DFT results

compound  symmetry  theory  result
CaCu5  P6/mmm  MS2  density of states within about 0.4 eV of the Fermi level 0.388 states/eV per atom
cubic Ca4TeSe3  Pm-3m, No. 221  HSE06@PBE  calculated band gap 2.83 eV